{"formula": "gas-phase protolysis CuCl + (CH3)2NNH2 → Cu(CH3N(CH3)NH) + HCl", "xc": "collision-limit rate theory on ωB97M-V//ωB97X-D3(BJ)", "remark": "this method missed its lab check on rates; no saddle was found, and the real rate may be far lower; the pair may be trapped as a complex", "upper bound on log10(reaction probability per collision) at 100 °C (high-pressure limit)": -17.8, "upper bound on log10(reaction probability per collision) at 200 °C (high-pressure limit)": -14.1, "upper bound on log10(reaction probability per collision) at 300 °C (high-pressure limit)": -11.7, "upper bound on log10(reaction probability per collision) at 400 °C (high-pressure limit)": -10.1}
{"formula": "a-In–Ga–Zn–O with cation ratio In:Ga:Zn = 1:3:6", "case": "O vacancy (charge +1; the missing O was bonded to 2 Ga and 1 Zn; nearest metals Ga at 1.7 Å, Ga at 1.8 Å, Zn at 2.6 Å, Zn at 3.2 Å and Ga at 3.3 Å)", "xc": "LAK on r²SCAN geometries", "remark": "not checked against measurements; a learned potential made the glass; this form is never the stable one in HSE06", "overall ESR hyperfine broadening from In, Ga and H nuclei (standard deviation σ) [mT]": 42.8, "rms width of the whole ESR spectrum from In, Ga and H hyperfine coupling with the dominant nucleus omitted [mT]": 27.3, "participation ratio (PR) of the spin density as a fraction of a roughly 150-atom cell": 0.059}